DFT results

According to EAM (force field), Fe3CoPtNi7 (space group Pmmm) ((001) biaxial strain, ε = +1%) has a mean atomic volume of 11 A^3/atom.
According to r2SCAN meta-GGA, MgAl2Se4 (space group Ima2) (Ima2 order) has a mean atomic volume of 25 A^3/atom.
According to DFT (PBEsol), Cr3Ir4 (space group I4/mmm) has a mean atomic volume of 13 A^3/atom.
At the r2SCAN meta-GGA level, SrZnSSe (space group R3m) shows a mean atomic volume of 23 A^3/atom.
At the SOGGA level, Hf3Nb4N7 (space group C2/m) shows a mean atomic volume of 11 A^3/atom.
According to PET-OMat-S (machine-learned potential), RbAsH4 (space group C2) (remark: doubtful: it relaxed to a cell whose proportions differ from the given one's by over 8%) has a mean atomic volume of 19 A^3/atom.
According to MS-B86bl, KBaAs (space group P-62m) has a mean atomic volume of 36 A^3/atom.
According to HSE06 hybrid DFT, LiNiC2O6 (space group R-3) has a mean atomic volume of 9 A^3/atom.
At the PET-OMAD-S (machine-learned potential) level, HfWO5 (space group C2/m) (-0.5% strain applied along the [001] axis) shows a mean atomic volume of 14 A^3/atom.
According to r2SCAN meta-GGA, Cr2NbWN4 (space group P3m1) ((0001) biaxial strain, ε = +0.8%) has a mean atomic volume of 11 A^3/atom.
According to SevenNet-0+D3(BJ) (machine-learned potential), Pb2AlNbO6 (space group Fm-3m) has a mean atomic volume of 12 A^3/atom.
According to MACE-MPA-0+D3(BJ) (machine-learned potential), ordered AgSr0.5Ca0.5MgSiN3 (space group C2) has a mean atomic volume of 13 A^3/atom.
According to HSE06 hybrid DFT, InBiSi2O7 (space group C2) has a mean atomic volume of 13 A^3/atom.
At the SevenNet-0 (machine-learned potential) level, ScAsSb (space group P4/nmm) shows a mean atomic volume of 22 A^3/atom.
At the r2SCAN meta-GGA level, Nb2VW (space group P4/mmm) shows a mean atomic volume of 16 A^3/atom.
According to PET-MAD-S 1.6 (machine-learned potential), Sr4Sc2C (space group I41/amd) (at 3 GPa) has a mean atomic volume of 31 A^3/atom.
At the r2SCAN+rVV10 level, Fe2Ni9Ge (space group P4/mmm) shows a mean atomic volume of 11 A^3/atom.
According to DFT (PBEsol), In3Al3Sb2As4 (space group P3m1) has a mean atomic volume of 28 A^3/atom.
According to r2SCAN meta-GGA, SrCuO2 (space group Cmcm) (-2.4% strain applied along the [001] axis) has a mean atomic volume of 14 A^3/atom.
At the AM05 level, BaYCu2Sn2 (space group P-3m1) shows a mean atomic volume of 25 A^3/atom.
At the r2SCAN meta-GGA level, BaCaHgP2 (space group P1) (P1-type order, 57% pairs of dissimilar atoms) shows a mean atomic volume of 27 A^3/atom.
According to PET-OMat-S (machine-learned potential), Re4Fe2PtPd3 (space group P4mm) has a mean atomic volume of 14 A^3/atom.
At the HSE06 hybrid DFT level, BaCuO2 (space group Cmmm) shows a mean atomic volume of 15 A^3/atom.
According to HSE06 hybrid DFT, Ta4ReWTiMn (space group Pmm2) has a mean atomic volume of 16 A^3/atom.